Calculated properties

DFT (PBEsol) gives Cs2TiBr5I (space group I4mm) a lowest Γ-point phonon frequency excluding acoustic modes (imaginary reported as negative) of 29.64 cm-1. PET-OMat-S (machine-learned potential) predicts that Ga5N3As2 (space group R3m) has a lowest Γ-point phonon frequency excluding acoustic modes (imaginary reported as negative) of 63.18 cm-1. DFT (PBEsol) gives TiMnNiAl (space group F-43m) a lowest Γ-point phonon frequency excluding acoustic modes (imaginary reported as negative) of 253.5 cm-1. DFT (PBEsol) predicts that InAlPSb (space group P222_1) has a lowest Γ-point phonon frequency excluding acoustic modes (imaginary reported as negative) of 45.57 cm-1. DFT (PBEsol) predicts that Cd4ZnS2Se3 (space group Imm2) has a lowest Γ-point phonon frequency excluding acoustic modes (imaginary reported as negative) of 36.04 cm-1. PET-OMat-S (machine-learned potential) gives PtAg2Cu (space group Cmmm) a lowest Γ-point phonon frequency excluding acoustic modes (imaginary reported as negative) of 50.66 cm-1. N12 gives Hf2Si2SeS (space group P4mm) (keeping the Hf2Ge2SeS lattice) a lowest Γ-point phonon frequency excluding acoustic modes (imaginary reported as negative) of 91.10 cm-1. hybrid DFT (HSE06) gives ScAl2Si (space group Cmcm) a lowest Γ-point phonon frequency excluding acoustic modes (imaginary reported as negative) of 129.8 cm-1. DFT (PBEsol) predicts that W2IrPt (space group I4/mmm) has a lowest Γ-point phonon frequency excluding acoustic modes (imaginary reported as negative) of 104.7 cm-1, a basal-plane resistivity due to electron-phonon scattering at room temperature of 11.83 μΩ-cm, a phonon contribution to the c-axis resistivity at room temperature of 23.34 μΩ-cm, an EPC constant λ of 0.642 and an electronic mean free path ℓ at room temperature of 8.400 nm. HSE12 predicts that Ba2LaBiO6 (space group C2/m) (-3% uniaxial strain along [010]) has a lowest Γ-point phonon frequency excluding acoustic modes (imaginary reported as negative) of 32.66 cm-1. optB88-vdW gives TaPd (space group P4/mmm) a lowest Γ-point phonon frequency excluding acoustic modes (imaginary reported as negative) of 120.0 cm-1. SevenNet-0 (machine-learned potential) predicts that Ta2AlC MAX phase (space group P6_3/mmc) has a lowest Γ-point phonon frequency excluding acoustic modes (imaginary reported as negative) of 37.82 cm-1. DFT (PBEsol) predicts that monoclinic Ga2O3 (uniaxial [010] strain of -1%) has a lowest Γ-point phonon frequency excluding acoustic modes (imaginary reported as negative) of 106.4 cm-1, an orientation-averaged phonon thermal conductivity at room temperature of 17.77 W/(m K) and an average κ_L at room temperature (isotopically pure) of 17.95 W/(m K). Measurements on unstrained Ga2O3 (β, C2/m) find a thermal conductivity of 21 W/(m K). DFT (PBEsol) predicts that V4ZnC2P (space group P-6m2) has a lowest Γ-point phonon frequency excluding acoustic modes (imaginary reported as negative) of 107.3 cm-1, a basal-plane resistivity due to electron-phonon scattering at room temperature of 32.06 μΩ-cm, a phonon contribution to the c-axis resistivity at room temperature of 32.21 μΩ-cm, an EPC constant λ of 0.245 and an electronic mean free path ℓ at room temperature of 7.309 nm. DFT (PBEsol) gives In3AlSb3As (space group Cm) (uniaxial [100] strain of -0.5%) a lowest Γ-point phonon frequency excluding acoustic modes (imaginary reported as negative) of 42.64 cm-1. WC gives GeTe2 (space group P-3m1) (on the lattice of PtTe2) a lowest Γ-point phonon frequency excluding acoustic modes (imaginary reported as negative) of 137.2 cm-1.